DFT results

[MACE-MPA-0+D3(BJ) (machine-learned potential)] rhombohedral BaSc2SnO6 (space group R32, rhombohedral) (remark: without LO-TO splitting): highest optical phonon frequency at Γ = 720 cm^-1
[GGA-PBE] monoclinic K2LaAlTe4 (space group C2/m, monoclinic) (remark: without LO-TO splitting): highest optical phonon frequency at Γ = 236 cm^-1